According to DFT-PBEsol, WCo₄Al (space group F4̄3m) has a volume of 11 Å³ per atom.